First-principles data

According to r2SCAN on r2SCAN+rVV10 geometries, γ-InSe (R3m) with As on 2% of the Se sites (3.4×10²⁰ cm⁻³) (bulk layered crystal, periodic array of neutral dopants, site beside 3 In (in its layer's lower half, along z), at the undoped r2SCAN+rVV10 lattice, site symmetry 3m, no spin-orbit coupling) (remark: not checked against measurements; another form is close in energy, and other methods may prefer it) has a number of delocalised holes introduced per dopant of 1.
According to r2SCAN+rVV10, a C atom (in CF2; bonded to 2 F, and to N of the surface) of reacted CF4 (split into CF2 (on N) and 2 × F (on Si)) on adsorbate-free β-Si₃N₄(0001) (adsorbed at an areal density of 0.67/nm²) (remark: the surface is metastable, as it has a lower form; other products may be lower) has a r(C-F) of 1.31 angstrom, a bond length between adsorbate C and surface N of 1.23 angstrom and a perpendicular height above the outermost heavy atom of the adsorbate-free substrate of 1.9 angstrom.
According to PBEsol, an ordered alloy formed by replacing 1 out of every 16 Ge atoms with Pb in germanium (Ge) in Fd-3m, No. 227 (neutral Ge₁₅Pb supercell, space group F-43m, (111)[11-2] shear, all other stress components relaxed) (remark: not checked against measurements; earlier instabilities weren't tested) has an ideal shear strength (ISS) taken as the first peak in true stress of 3.77 GPa, an engineering shear strain at peak shear stress of 24.5 % and an ideal shear strength change (τ_alloy − τ_host)/τ_host of -20.4 %.
According to r2SCAN+rVV10, the etch step (*Si)2(*SiCl)SiCl + F(g) → (*Si)2SiClF + *SiCl• (F• breaking the Si-Si dimer bond) on Si(100)-(2×1), with one Cl on each dimer atom (1.18 nm² cell) has a zero-point correction to ΔE_r, infinitely separated reactants to product of 0.06 eV.